Computed values

HSE run on orthorhombic ordered Mg0.5Zn0.5O [Pmc21, no. 26], substitutional Hf impurity at the Mg site (Hf_Mg), atomically ordered alloy (remark: this charge state isn't settled) finished: r_min(Hf–O), charge state q = +2 = 1.96 Å, displacement of Hf from the lattice site in charge state +2 = 0.08 Å